We ran r²SCAN on the 119Sn Mössbauer spectrum of Mg6Sn5Bi in Immm and found that its mean isomer shift against CaSnO3 or SnO2 is 2.48 mm/s. We ran r2SCAN+rVV10 on the 119Sn Mössbauer spectrum of LiTlSn2I6 in R3 and found that its mean isomer shift against CaSnO3 or SnO2 is 3.94 mm/s. When the 119Sn Mössbauer spectrum of Hf2PdPtSn2 in Pm is calculated with r²SCAN, the mean isomer shift against CaSnO3 or SnO2 is 1.46 mm/s. When the 119Sn Mössbauer effect in MgSn5 in #12 is calculated with r²SCAN, the mean isomer shift against CaSnO3 or SnO2 is 2.84 mm/s.